Calculated properties

Within r2SCAN, KNO3 [R3m] is found to have a m_e* of 2.73 m_0.

CdHgZn2Se4 [Cm] was studied in PBEsol, where its m_e* equals 0.04 m_0.

Co3NiF4Br4 [Cm] was studied in r2SCAN+rVV10 (remark: doubtful), where its m_e* equals 8.55 m_0.

LiAg3TiSe3S [R3m] was studied in PBEsol+U, where its m_e* equals 0.94 m_0.

Within TASK, Cs2Li2ZrSe4 [C222] (remark: doubtful) is found to have a m_e* of 1.71 m_0.

InGa2Al2As5 [Imm2] was studied in r2SCAN, where its m_e* equals 0.08 m_0.

KSrP [F-43m] was studied in rSCAN, where its m_e* equals 0.24 m_0.

Within vdW-DF3-opt2, TlNaS [P4/nmm] is found to have a m_e* of 0.26 m_0.

Within r2SCAN+D4, BaMg2P2O8 [R-3] is found to have a m_e* of 0.44 m_0.

Na2LaO6I [R-3] was studied in r2SCAN+rVV10, where its m_e* equals 0.81 m_0.

Within PBEsol, Cs3Ag2I [P4/mmm] (remark: doubtful) is found to have a m_e* of 0.34 m_0.

Within OFR2, InAl4PAs4 [R3m] is found to have a m_e* of 0.35 m_0.